Calculated properties

Compound, Symmetry, Case, Theory, Remark, Result
clean W(110), -, "reaction C4H7O* + H2O → butanal + OH* at a full inhibitor layer of butanal (bound by butanal → C4H7O* + ½ H2; 4.0 per nm²), in-plane cell area 1.48 nm², pressure of the gas 10 Pa", transition-state theory on optB88-vdW//r2SCAN+rVV10, r2SCAN+rVV10 missed its lab check on layers' densities and losses; other bonds change too, −kB d ln k_des/d(1/T) of the gaseous product at 250 °C 1.20 eV; log10 k_des (k_des in s⁻¹) for the gaseous product at 250 °C 7.7
gas-phase dissociative electron attachment e⁻ + SnMe3(Me-amd) → SnMe2(Me-amd) + CH3⁻, -, "Me-amd: N,N'-dimethylacetamidinato", PBE0-D3(BJ)//ωB97X-D3(BJ), not checked against measurements, thermochemical threshold Eth(0 K) 2.85 eV
CO2(a) → CO(a) + O(a) on the Si-terminated (110) face of Mo3Si, -, -, rev-vdW-DF2, not checked against measurements, ΔE of reaction with adsorbates at infinite separation -1.14 eV
amorphous In2O3 (a-In2O3), -, "O atom (bonded to 4 In at 2.10 to 2.61 Å), sample 4, generated by quenching, no defect introduced", r2SCAN, such values missed their lab check; a learned potential made the glass, C_Q(¹⁷O) -3.52 MHz; quadrupolar asymmetry 0.63
electron-attachment-induced fragmentation of vapor-phase HfCl(NH2)3 into Hf(NH2)3⁻ and neutral Cl, -, -, r2SCAN-D4//ωB97X-D3(BJ), not checked against measurements, thermochemical threshold Eth(0 K) 5.39 eV
SiH3 on am-Al2O3 with a surface OH concentration of 7.2×10¹⁴ cm⁻², -, "non-dissociative adsorption, θ = 0.90 nm⁻²", ωB97M-V//r2SCAN+rVV10, "not checked against measurements; one small patch, and a learned potential made the glass; the surface is metastable, as it has a lower form", adsorption energy E_ads (negative = exothermic) -0.26 eV
gas-phase dissociative ionization e⁻ + Si(iPr)Cl2 → SiCl2 + iPr⁺ + 2 e⁻, -, -, PBE0-D3(BJ)//ωB97X-D3(BJ), not checked against measurements, thermochemical threshold Eth(0 K) 9.21 eV
Ge(100)-(2×1):H with one H per dimer atom, -, "reaction Ge-H* + PCl3 → Ge-Cl* + PHCl2, in-plane cell area 1.28 nm², pressure of the gas 10 Pa", transition-state theory on r2SCAN+rVV10, this method missed its lab check on sticking probabilities, "Arrhenius activation energy at 250 °C, relative to the adsorbed state 1.12 eV; log10 A (s⁻¹), reaction from the adsorbed state, 250 °C 12.8; lg(k/s⁻¹) for the reaction starting from the adsorbed state, 250 °C 2.0; log10 kr (reverse reaction, kr in s⁻¹) at 250 °C -2.5; log10 of the reaction probability per impingement at T = 250 °C -12.0"
β-Ga2O3, C2/m, "C on O's site, charge +1, spin 1/2, on the O site with 3 Ga at a mean 1.87 Å, about Cs symmetry", PBEsol on HSE06 geometries, this charge is never the stable one, integrated spin density summed over all C sites 0.54 electrons; integrated spin density summed over all Ga sites 0.12 electrons; integrated spin density summed over all O sites 0.33 electrons
magnesium aluminate spinel, Fd-3m, Na_Mg, DD-RSH-CAM, a lower state may be missing; the host's gap may be too wide; this method missed its lab check, (0/-1) level relative to the valence band maximum 2.52 eV; (0/-1) level's depth below the conduction band minimum 6.71 eV
tetragonal (P42/nmc) Hf0.5Zr0.5O2 with V on 12.5% of the cation sites and N on 6.25% of the anion sites, -, "stress-free, one quasi-random Hf14Zr14V4O60N4 cell", HSE06 on r2SCAN+rVV10 geometries, "the same calculation in r2SCAN+rVV10 missed its lab check; the tetragonal cell is distorted, and is tetragonal only on average", total energy relative to the ferroelectric orthorhombic phase (Pca21) 7.3 meV per formula unit
initially clean TiN(100) after adsorption of 11.2 H atoms per nm², -, surface unit cell of 0.71 nm², r2SCAN+rVV10, "a rebuilt layer, which a real surface needn't reach", number of cleaved back bonds in the supercell 7
tungsten disilicide, I4/mmm, "C atoms randomly occupying interstitial sites, c = 3.2/100 per lattice site", r2SCAN on PBEsol geometries, the interstitials may not be on their most stable site, approximate W share of the projected DOS at the Fermi level 79 %; approximate Si share of the projected DOS at the Fermi level 18 %; approximate C share of the projected DOS at the Fermi level 3 %
the gas-phase reaction Al(NEtMe)3 → AlH(NEtMe)2 + MeN=CHMe, -, -, ωB97M-V//PBE0-D3(BJ), not checked against measurements, "298 K reaction enthalpy 144.3 kJ/mol; ΔG (298 K, 1 bar) 91 kJ/mol; ΔG (500 K, 1 bar) 53 kJ/mol; ΔG (700 K, 1 bar) 15 kJ/mol"
amorphous In-Ga-Zn oxide (In:Ga:Zn = 1:3:2), -, "Ga atom (with a share of the trapped electrons; neighbours O at 1.90, 1.91 and 1.95 Å; nearest metal Zn at 2.36 Å; 3.81 Å from the defect) at an O vacancy holding one H (charge -1; as H on metal; the missing O was bonded to 2 In, 1 Ga and 1 Zn; nearest metals Ga at 1.8 Å, In at 1.9 Å, Zn at 2.6 Å, In at 3.0 Å and Ga at 3.6 Å)", r2SCAN, "such values missed their lab check; a learned potential made the glass; it may ionize in a larger cell; metals trap two of the electrons, and in HSE06 such forms are almost never as stable as charge +1", ⁷¹Ga quadrupolar coupling constant C_Q -22.1 MHz; quadrupolar asymmetry 0.86
the second transition state in the aqueous cleavage of the Si-N bond of Si(NH2)3-N(SiH3)2 (a cluster model of silicon nitride) by water (helped by NH3), -, "3 further explicit waters, etchant at 1 mol/L, associative path; at this point: H transfer", B3LYP-D4/C-PCM, -, Si–N distance to the leaving group 1.793 Å; magnitude of the unstable-mode frequency 1044 1/cm
gas-phase ion-pair dissociation e⁻ + HfF4(NH3) → HfF3(NH3)⁺ + F⁻ + e⁻, -, -, r2SCAN-D4//ωB97X-D3(BJ), not checked against measurements, thermochemical threshold Eth(0 K) 9.58 eV
c-silicon, -, "(In_Si–H_i) defect complex, q = 0", r2SCAN, such values missed their lab check; one k-point can split like atoms by about 0.3 eV; the frozen core may make Si's shifts 10 to 20% too large, "initial-state ΔBE(Si 2p) vs. defect-free crystal (single atom at r = 2.3 Å from defect center) 0.19 eV; initial-state ΔBE(Si 2p) vs. defect-free crystal (single atom at r = 2.6 Å from defect center) -0.39 eV; initial-state Si 2p BE shift vs. the perfect crystal (avg. of 2 atoms, 2.9 Å from defect center) -0.36 eV; initial-state Si 2p BE shift vs. the perfect crystal (avg. of 2 atoms, 3.6 Å from defect center) 0.03 eV; silicon 2p initial-state core-level shift (CLS) in binding energy with respect to the pristine crystal, for the one atom with the lower value among 2 inequivalent types 3.7 Å from the center of the defect -0.03 eV; Si 2p BE(defective) − BE(pristine), initial state only, single atom, higher-valued of 2 kinds of site at 3.7 Å from the defect centre 0.14 eV"
H-doped (10-12)[1-210] symmetric tilt GB in hcp Ru, -, areal solute density 1/0.69 nm⁻², r2SCAN, not checked against measurements, "interstitial-solute surface segregation energy, bulk Ru reference, as-cleaved solute position (negative for favorable segregation) -0.82 eV"
anatase (titanium dioxide), -, "Fe_Ti, charge +1, spin 3/2, about D2d symmetry, nucleus: Ti with 6 O at 1.91 to 2.01 Å, 3.8 Å from the atom with the most spin, mean of 4 alike", DD-PBE0 on HSE06 geometries, "a lower, rearranged state exists", Voronoi atomic spin population ρ 0.003 electrons
hydroxylated α-cristobalite SiO2(101) with 4.9 single silanols per nm², -, "etch step (*O)3SiF + HF(g) → (*O)2SiF2 + *OH (HF breaking the Si-O back bond), surface unit cell of 1.63 nm²", HSE06-D3(BJ)//r2SCAN+rVV10, not checked against measurements, "reactant adsorption energy before reaction (negative means binding) -0.62 eV; energy of reaction, separated reactants to product 0.22 eV; reaction energy from the separated reactants to the product, at the best site found -0.32 eV"
gaseous SnCl4(thf), -, name: tetrachloro(tetrahydrofuran)tin, ωB97M-V//ωB97X-D3(BJ), -, negative of the cation's reorganisation energy from the neutral geometry (cation fragments into a loose complex) -1.33 eV; anion ΔE_relax (neutral geometry → loosely bound fragments) -1.26 eV
OSG network (SiCOH) of composition Si27C18O45H54 with 1.5 silicon atoms per CH3 group, -, "reaction Si-O + HBr → Si-Br + H-O of one molecule with one Si-O bond, for one 1.65 Å Si–O bond selected for low transition-state energy, attacked Si coordinated by 3 O and 1 C, leaving O by 2 Si, Si–O–Si angle 127°", r2SCAN on r2SCAN+rVV10 geometries, "barely checked against measurements; the glass is a bond-switching model; probably about 0.2 eV too low, to judge by coupled cluster on molecules", transition state energy ETS (referenced to the free gas and pristine glass) 1.01 eV; transition-state energy above the molecule's lowest state beside the bond 0.86 eV
amorphous In-Zn-O with In:Zn = 1:5, -, "O atom (bonded to 4 Zn; 3.88 Å from the defect) at interstitial H (charge -1; as a hydroxyl; nearest metals Zn at 2.3 Å, Zn at 2.3 Å, In at 2.5 Å, Zn at 2.6 Å and Zn at 2.6 Å)", LAK on r2SCAN geometries, "such values missed their lab check; a learned potential made the glass; it may ionize in a larger cell; metals trap two of the electrons, and in HSE06 such forms are almost never as stable as charge +1; includes a lasting rearrangement of the glass", C_Q(¹⁷O) 2.71 MHz